Calculated properties

CdMgO4Zn2 [P3m1], neutral vacancy on the O sublattice (site 3 of 8), 48 atoms per supercell, pure elements as reference | PBE | E_f: 3.83 eV
Mo2Ta3(010) surface [Fmmm], 9.2 Å thick | BLYP | density of electronic states g(E) within roughly 0.2 eV on either side of the Fermi level: 0.953 states/eV per atom
TaSiC2 [P3m1], Ti substituting for Ta (site 1 of 2), under +1.5% of biaxial strain in the (0001) plane (on the ordered crystal's own axes), 1 in 8 | PBEsol | density of electronic states g(E) within roughly 0.4 eV on either side of the Fermi level: 0.242 states/eV per atom
Hf2SSeTe2 [P3m1], Zr substituting for Hf (site 2 of 4), 1 in 12 | PBE+D3(BJ) | density of electronic states g(E) within roughly 0.4 eV on either side of the Fermi level: 0.230 states/eV per atom
In3Al2P4As [R3m], (11-20) surface, 4.0 Å film | PBEsol+D3(BJ) | ionization potential: 5.47 eV
B2NP(11-20) surface [R3m], 8.7 Å thick | PBEsol | electron affinity (EA): 4.68 eV
Ir2W [Fd-3m] | r2SCAN | cell volume per atom: 15.3 Å³/atom
RuIr [Pmmn] | rev-vdW-DF2 | theoretical band gap Eg: 0.00 eV
Al5Mo [C2/c], Pb atom occupying an Al lattice site (next to 10 Al and 2 Mo), 1 of 30 replaced | r2SCAN | a-axis lattice constant: 8.567 Å | b-axis lattice constant: 4.933 Å | unit-cell edge length c: 9.245 Å | mean distance between the dopant and its 12 nearest neighbours: 2.882 Å | ΔV_atom/V_atom: 2.220 %
AgCu2Sn [Cmcm], neutral vacancy on the Sn sublattice, 32 atoms per supercell, pure elements as reference | PBEsol (remark: doubtful) | E_f: 1.45 eV
CSi3(11-20) surface [R3m], 9.9 Å thick | PET-MAD-S 1.6 (machine-learned potential) | surface energy σ: 0.93 J/m2
orthorhombic GeMgN2(010) surface [Pna21], 6.7 Å thick | PBE | surface energy σ: 1.61 J/m2